Computed values

With B2GP-PLYP-D3(BJ)//ωB97X-D3(BJ), we obtain for the gas-phase dissociative ionization e⁻ + RuOBr3 → RuOBr2 + Br⁺ + 2 e⁻ (remark: not checked against measurements; a ground state's spin is unsure) a thermochemical threshold at 0 K of 13.68 eV.